[HSE06] alpha-Al2O3 [R-3c], Ru atom occupying an Al lattice site, charge 0, spin 1/2, about C3 symmetry: N↑ − N↓ summed over all Al atoms = 0.01 electrons, N↑ − N↓ summed over all O atoms = 0.16 electrons, N↑ − N↓ summed over all Ru atoms = 0.83 electrons
[DD-PBE0 on HSE06 geometries] w-AlN, Mn atom occupying an Al lattice site, charge 0, spin 2, about C3v symmetry: N↑ − N↓ summed over all Al atoms = 0.10 electrons, N↑ − N↓ summed over all Mn atoms = 3.76 electrons, N↑ − N↓ summed over all N atoms = 0.13 electrons
[r²SCAN on HSE06 geometries] rutile SnO2 [P42/mnm], Al on Sn's site next to Al on Sn's site, charge -1, spin 1/2, about Cs symmetry: N↑ − N↓ summed over all Al atoms = -0.01 electrons, N↑ − N↓ summed over all O atoms = 1.03 electrons, N↑ − N↓ summed over all Sn atoms = -0.01 electrons
[HSE06] HfO4Si [I4_1/amd], defect pair of a F atom occupying an O lattice site and an Al atom occupying a Si lattice site, charge -1, spin 1/2, about Cs symmetry (remark: this charge is never the stable one): N↑ − N↓ summed over all Al atoms = 0.00 electrons, N↑ − N↓ summed over all F atoms = 0.05 electrons, N↑ − N↓ summed over all Hf atoms = 0.70 electrons, N↑ − N↓ summed over all O atoms = 0.22 electrons, N↑ − N↓ summed over all Si atoms = 0.03 electrons
[r²SCAN on HSE06 geometries] cubic In2O3, defect pair of a Ga atom occupying an In lattice site and an Al atom occupying an In lattice site, charge +1, spin 1/2, on the In site with 6 O at a mean 2.18 Å and the In site with 6 O at a mean 2.19 Å, about C1 symmetry: N↑ − N↓ summed over all Al atoms = -0.01 electrons, N↑ − N↓ summed over all Ga atoms = -0.01 electrons, N↑ − N↓ summed over all In atoms = -0.02 electrons, N↑ − N↓ summed over all O atoms = 1.03 electrons
[HSE06] monoclinic ZrO2 [P21/c], Al on Zr's site next to Hf on Zr's site, charge 0, spin 1/2, about C1 symmetry (remark: a lower, rearranged state exists): N↑ − N↓ summed over all Al atoms = -0.01 electrons, N↑ − N↓ summed over all Hf atoms = 0.00 electrons, N↑ − N↓ summed over all O atoms = 1.03 electrons, N↑ − N↓ summed over all Zr atoms = -0.03 electrons
[HSE06] monoclinic HfO2 [P21/c], Al on Hf's site next to Ti on Hf's site, charge 0, spin 1/2, about C1 symmetry (remark: a lower, rearranged state exists): N↑ − N↓ summed over all Al atoms = -0.01 electrons, N↑ − N↓ summed over all Hf atoms = -0.01 electrons, N↑ − N↓ summed over all O atoms = 1.04 electrons, N↑ − N↓ summed over all Ti atoms = -0.02 electrons
[PBEsol on HSE06 geometries] alpha-quartz GeO2, defect pair of a Si atom occupying a Ge lattice site and an Al atom occupying a Ge lattice site, charge 0, spin 1/2, about C1 symmetry (remark: HSE06, which gave the structure, may spread the hole too far): N↑ − N↓ summed over all Al atoms = -0.01 electrons, N↑ − N↓ summed over all Ge atoms = -0.01 electrons, N↑ − N↓ summed over all O atoms = 1.02 electrons, N↑ − N↓ summed over all Si atoms = 0.00 electrons
[r²SCAN on HSE06 geometries] N2OSi2 [Cmc2_1], defect pair of an Al atom occupying a Si lattice site and an Al atom occupying a Si lattice site, charge 0, spin 1, about C1 symmetry: N↑ − N↓ summed over all Al atoms = -0.01 electrons, N↑ − N↓ summed over all N atoms = 1.86 electrons, N↑ − N↓ summed over all O atoms = 0.17 electrons, N↑ − N↓ summed over all Si atoms = -0.01 electrons
[r²SCAN on HSE06 geometries] A-La2O3, defect pair of an Y atom occupying a La lattice site and an Al atom occupying a La lattice site, charge +1, spin 1/2, about C1 symmetry (remark: a lower, rearranged state exists): N↑ − N↓ summed over all Al atoms = 0.00 electrons, N↑ − N↓ summed over all La atoms = -0.01 electrons, N↑ − N↓ summed over all O atoms = 1.02 electrons, N↑ − N↓ summed over all Y atoms = -0.01 electrons
[PBEsol on HSE06 geometries] diamond (C), defect pair of a C self-interstitial and a substitutional Al dopant, charge 0, spin 1/2, about C1 symmetry: N↑ − N↓ summed over all Al atoms = 0.00 electrons, N↑ − N↓ summed over all C atoms = 1.00 electrons
[r²SCAN on HSE06 geometries] 4H-CSi [P6_3mc], defect pair of a B atom occupying a Si lattice site and an Al atom occupying a Si lattice site, 4H polytype, charge -1, spin 1/2, on the hexagonal site of Si and the quasi-cubic site of Si, about Cs symmetry: N↑ − N↓ summed over all Al atoms = 0.01 electrons, N↑ − N↓ summed over all B atoms = 0.00 electrons, N↑ − N↓ summed over all C atoms = 0.95 electrons, N↑ − N↓ summed over all Si atoms = 0.04 electrons
[PBEsol on HSE06 geometries] ordered Hf0.5Zr0.5O2 [Pc], defect pair of a Si atom occupying a Hf lattice site and an Al atom occupying a Hf lattice site, polar orthorhombic phase, Hf and Zr in alternate (001) planes, charge 0, spin 1/2, about C1 symmetry (remark: a lower, rearranged state exists): N↑ − N↓ summed over all Al atoms = -0.01 electrons, N↑ − N↓ summed over all Hf atoms = 0.00 electrons, N↑ − N↓ summed over all O atoms = 1.01 electrons, N↑ − N↓ summed over all Si atoms = 0.00 electrons, N↑ − N↓ summed over all Zr atoms = -0.01 electrons